DFT results

Formula; Symmetry; System; Functional; Remark; Result
HfNb₄N₅; No. 12; -; PET-OMat-S (machine-learned potential); -; ΔH_f -1.14 eV atom⁻¹
V3SnO8; P2; +0.75% biaxial strain in the (100) plane; HSE06 hybrid DFT; -; largest single-site spin moment (m_max) 1.050 Bohr magnetons
PtPd₂Zn₆; No. 12; -; HSE06 hybrid DFT; doubtful: it includes the strain energy of another functional's geometry; ΔH_f -0.53 eV atom⁻¹
La₄NbZrO₁₀; No. 38; -; MACE-MPA-0 (machine-learned potential); -; ΔH_f -3.42 eV atom⁻¹
Ti₃VC₂N₂; No. 166; -; N12; -; ΔH_f -1.16 eV atom⁻¹
NbMoCN; No. 156; -; r2SCAN meta-GGA; -; "lattice parameter along the a axis 2.947 angstrom; cell parameter along the c axis 11.46 angstrom; crystal density 8.284 g cm⁻³; mean NN distance 2.197 angstrom"
Ru4Pt; Immm; -; r2SCAN meta-GGA; -; "crystal density 14.27 g cm⁻³; mean NN distance 2.645 angstrom; lattice parameter along the a axis 2.700 angstrom; unit-cell edge length b 3.793 angstrom; cell parameter along the c axis 13.62 angstrom; average Pt-site bond length (12 nearest neighbors) 2.737 angstrom"
BeSiP₂; No. 38; -; r2SCAN meta-GGA; -; incompressibility 96 GPa
Ba2HfOS3; Immm; +0.5% biaxial strain in the (001) plane; SCAN0; -; calculated lowest direct band-gap energy E_dir 3.525 eV
LaAlS₃; No. 167; -; PBEsol+D3; -; harmonic average of the effective mass of holes over crystal directions 0.449 m0
HgBrI; No. 36; at 2 GPa; SG4; -; median of the optical transition energies 5.181 eV
MgZnO₂; No. 6; -; MACE-MPA-0 (machine-learned potential); -; ΔH_f -2.17 eV atom⁻¹
AgCd₂AlSe₄; No. 8; -; PET-OMat-S (machine-learned potential); -; wavenumber of the lowest-lying optical phonon at the Brillouin zone centre (negative if imaginary) 26.62 cm⁻¹
MgZnS₂; No. 115; +1.5% biaxial strain in the (001) plane, other dimensions held; SevenNet-l3i5 (machine-learned potential); -; "strain-induced change in total energy 3.925 meV per atom; average in-plane stress (tensile positive) 1.878 GPa"
C₆H₄BrNO₃; No. 14; at 3 GPa; optB88-vdW; -; calculated lowest direct band-gap energy E_dir 1.413 eV
NiAgCu5; R3m; -; SevenNet-l3i5 (machine-learned potential); -; wavenumber of the lowest-lying optical phonon at the Brillouin zone centre (negative if imaginary) 38.90 cm⁻¹